Computed values

We ran r2SCAN's bands fitted to HSE06's (with spin-orbit coupling) on tellurobismuthite (bismuth(III) telluride) and found that its energy gap E_g of the band structure used, at the HSE06+SOC level is 0.08 eV. When triclinic AgZn3InS5 in P1 is calculated with r2SCAN's bands fitted to HSE06's (with spin-orbit coupling), the energy gap E_g of the band structure used, at the HSE06+SOC level is 2.41 eV. When tetragonal PbTeO3 (lead(II) tellurite) in P41 is calculated with r2SCAN's bands fitted to HSE06's (with spin-orbit coupling), the energy gap E_g of the band structure used, at the HSE06+SOC level is 3.53 eV. When h-gallium(II) telluride is calculated with r2SCAN's bands fitted to HSE06's (with spin-orbit coupling), the energy gap E_g of the band structure used, at the HSE06+SOC level is 0.48 eV. When orthorhombic Ba2YInSe5 in Cmc21 is calculated with r2SCAN's bands fitted to HSE06's (with spin-orbit coupling), the energy gap E_g of the band structure used, at the HSE06+SOC level is 1.96 eV. We ran r2SCAN's bands fitted to HSE06's (with spin-orbit coupling) on Ga3AlSe4 in P63mc and found that its energy gap E_g of the band structure used, at the HSE06+SOC level is 1.80 eV. We ran r2SCAN's bands fitted to HSE06's (with spin-orbit coupling) on tetragonal Al2TeS2 in I41md and found that its energy gap E_g of the band structure used, at the HSE06+SOC level is 3.44 eV.